Simulation summary

[HISS] Sr2InRh3Sn4 (space group P-4m2), V_Sn^× (site 2 of 3), supercell of 30 atoms: density of states within about 0.4 eV of the Fermi level = 0.450 states/eV per atom
[rVV10] Se2S (space group P21), S_Se^× (site 1 of 2), 48-atom cell, S-rich growth conditions: defect formation energy = -0.14 eV
[rMS-RPBEl] NiSnSb (space group R-3m), (0001) surface, 14.1 Å film: calculated band gap = 0.00 eV
[GGA-PBEsol] MgRu2Ge2 (space group I4/mmm), Li substituting for Mg, 1 in 5: density of states within about 0.4 eV of the Fermi level = 0.477 states/eV per atom
[HSE] Ca6ZnAl (space group C2/m), Zn_i^×, supercell of 32 atoms: density of states within about 0.4 eV of the Fermi level = 0.610 states/eV per atom
[GGA-PBEsol] MnFeAl2 (space group I-4m2), (100)-oriented surface, 5.4 Å thick film: mean distance to the nearest neighbour = 2.530 Å, distance between the film's outermost nuclei = 3.695 Å, shortest distance between two atoms = 2.425 Å
[GGA-PBEsol] LaLu3Al4O12 (space group Im-3m): mean electronic relative permittivity = 4.751, long-wavelength refractive index (mean over directions) = 2.180, birefringence (extraordinary less ordinary index) = 0.000
[HSE] Ra2PbTeO6 (space group Fm-3m), (110) surface, 6.2 Å film: calculated band gap = 3.76 eV
[r²SCAN] Rb2CuAuCl6 (space group I4/mmm), V_Rb^×, supercell of 40 atoms: mean outward shift of the defect site's first shell of neighbours = 0.075 Å, largest shift of a host atom = 0.101 Å
[r²SCAN+rVV10] antifluorite Mg2Si, (111)-oriented surface, 3.7 Å thick film: electron affinity = 2.51 eV
[vdW-DF3-opt1] HfNbPd, (100) film, about 8 Å thick (on the ordered crystal's own axes): work function = 3.94 eV
[r²SCAN] Hf3InN (space group Cmcm), Sn substituting for In, 1 in 6: substitution energy = -0.30 eV
[HSE] Ge5Si2 (space group Imma), V_Si^×, 28-atom cell, Si-rich growth conditions (remark: doubtful: it includes the strain energy of another functional's geometry): defect formation energy = 3.00 eV
[TASK] Mo2S2SeTe (space group C2/m), sheet, 1 layer (remark: doubtful): electron affinity = 3.28 eV
[r²SCAN-L] Co5Se8 (space group I-4m2), O_i^×, 26-atom cell, Co-rich growth conditions (remark: doubtful: it includes the strain energy of another functional's geometry): defect formation energy = 0.09 eV
[HSEsol] FeAl6 (space group Cmcm), Hf_Al (site 2 of 3), 1 in every 24 substituted: density of states within about 0.4 eV of the Fermi level = 0.266 states/eV per atom
[GGA-PBEsol] UIr2 (space group Fd-3m), La substituting for U, 1 in 8: substitution energy = -0.33 eV
[PET-MAD-S 1.6 (machine-learned potential)] Pd8SnPb3 (space group Pm): energy of formation = -0.34 eV per atom
[PET-OMAD-S (machine-learned potential)] Au3Ag7 (space group C2/m): volume = 16.7 Å³ per atom
[DFT-LDA] MgZn3STe3 (space group Amm2): calculated widest gap near the Fermi level = 0.476 eV, calculated gap between filled and empty levels = 0.476 eV
[r²SCAN] rock salt HfC, Ru_Hf, 1 in every 16 substituted: lattice constant a = 4.620 Å, mean distance from the doped site to its 6 nearest neighbours = 2.312 Å, change in volume per atom = -1.336 %
[r²SCAN] Zr3TiO8 (space group Cmmm), (100)-oriented surface, 10.1 Å thick film: ionization potential = 7.38 eV
[PBEsol+DMFT] A15 V3Sn, As_Sn, 1 in every 8 substituted: largest lasting moment of a d shell in the paramagnet = 0.404 μB, largest instantaneous moment of a d shell = 1.958 μB
[GGA-PBEsol] Mn2AgSnSe4 (space group I-42m), Ga_Sn, 1 in every 4 substituted: lattice constant a = 5.826 Å, lattice constant c = 11.74 Å, mean distance from the doped site to its 4 nearest neighbours = 2.430 Å, change in volume per atom = -2.082 %